Within PET-MAD-S 1.6+D3(BJ) (machine-learned potential), orthorhombic zinc germanium nitride (100) (8.2 Å film) is found to have a surface energy of 2.05 J/m².
The (010) surface of SiGe2N4 in P21/m (6.0 Å film) was studied in PET-OMAD-S (machine-learned potential), where its surface energy equals 2.24 J/m².
trigonal PtMnTe$_{2}$ (10$\bar{1}$0) in P$\bar{3}$m1 (14.8 Å film) was studied in PBE, where its surface energy equals 0.25 J/m².
Within PBEsol, orthorhombic InNi$_{2}$Sb (100) in Pmn2$_{1}$ (7.6 Å film) is found to have a surface energy of 1.24 J/m².